DFT results

rhombohedral WZr4C5 in No. 166, uniaxially strained by +2.4% along [0001], zero transverse strain | GGA-PBEsol | mean density of states in a window of roughly ±0.2 eV centred on E_F: 0.234 states/eV per atom | energy difference ΔE with respect to the unstrained lattice: 9.904 meV/atom | axial stress under uniaxial loading (tensile positive): 11.08 GPa
MgZn3Se4 in Cm | GGA-PBEsol | hole effective mass (harmonic mean over directions): 0.317 m_e | shear modulus (VRH average): 22.90 GPa | aggregate Young's modulus Y (VRH): 60.88 GPa | Poisson's ratio (Hill): 0.329 | polycrystalline longitudinal elastic wave velocity v_l: 4.346 km s⁻¹